DFT results

[r2SCAN0, of the electrons alone, at long wavelengths] ScAlO₃ perovskite: index of refraction = 1.924, optical birefringence = 0.044
[HSE06, of the electrons alone, at long wavelengths] trigonal MgZnNiO₃ (space group P3m1, no. 156): index of refraction = 1.990, optical birefringence = 0.027
[r2SCANh, of the electrons alone, at long wavelengths] rhombohedral Sr₃WO₆ (space group R3̄, no. 148): index of refraction = 1.867, optical birefringence = 0.035
[r2SCAN, of the electrons alone, at long wavelengths] triclinic KHg₄Ga₅S₁₂ (space group P1, no. 1): index of refraction = 2.429, optical birefringence = 0.023
[r2SCAN, of the electrons alone, at long wavelengths] cubic Lu₂Ge₂O₇: index of refraction = 2.024, optical birefringence = 0.000
[HSE06, of the electrons alone, at long wavelengths] orthorhombic KSnBr₃ (space group Pnma, no. 62): index of refraction = 2.105, optical birefringence = 0.038
[r2SCAN, of the electrons alone, at long wavelengths] monoclinic CaYAlTiO₆ (space group Pc, no. 7): index of refraction = 2.122, optical birefringence = 0.026
[r2SCANh, of the electrons alone, at long wavelengths] triclinic Rb₄TiO₄ (space group P1̄, no. 2): index of refraction = 1.653, optical birefringence = 0.015
[r2SCAN, of the electrons alone, at long wavelengths] tetragonal Ga₄AlN₅ (space group P4̄m2, no. 115): index of refraction = 2.278, optical birefringence = 0.004
[HSE06, on the structure from r2SCAN+U, of the electrons alone, at long wavelengths] rhombohedral BeCo₂Al₆O₁₂ (space group R3̄m, no. 166): index of refraction = 1.783, optical birefringence = 0.014
[r2SCAN0, of the electrons alone, at long wavelengths] monoclinic SrY₂F₈ (space group C2/m, no. 12): index of refraction = 1.509, optical birefringence = 0.029
[HSE06, of the electrons alone, at long wavelengths] cubic Ca₆HfO₈ (space group Fm3̄m, no. 225): index of refraction = 1.792, optical birefringence = 0.000
[r2SCANh, of the electrons alone, at long wavelengths] tetragonal Ca₄ZnO₅ (space group I4, no. 79): index of refraction = 1.898, optical birefringence = 0.012
[HSE06, on the structure from r2SCAN, of the electrons alone, at long wavelengths] monoclinic Li₁₅MnO₇N (space group Pm, no. 6): index of refraction = 1.796, optical birefringence = 0.053
[r2SCAN, of the electrons alone, at long wavelengths] monoclinic BaTb₂O₄ (space group C2/m, no. 12): index of refraction = 2.019, optical birefringence = 0.042
[r2SCAN, of the electrons alone, at long wavelengths] triclinic Mg₅PtV₁₂O₃₆ (space group P1̄, no. 2): index of refraction = 2.337, optical birefringence = 0.277
[r2SCAN, of the electrons alone, at long wavelengths] hexagonal SrIn₂P₂ (space group P6₃/mmc, no. 194): index of refraction = 3.155, optical birefringence = 0.122
[r2SCAN, of the electrons alone, at long wavelengths] orthorhombic AcZrO₂N (space group Pnma, no. 62): index of refraction = 2.479, optical birefringence = 0.284
[r2SCAN, of the electrons alone, at long wavelengths] AlSF (space group P42/mmc): index of refraction = 2.011, optical birefringence = 0.164
[PBE0, of the electrons alone, at long wavelengths] Tl11CuPa4F32 (space group Cm): index of refraction = 1.647, optical birefringence = 0.027
[r2SCAN0, of the electrons alone, at long wavelengths] orthorhombic RbCa₂₃Zr₃TaO₃₂ (space group Fmm2, no. 42): index of refraction = 1.763, optical birefringence = 0.007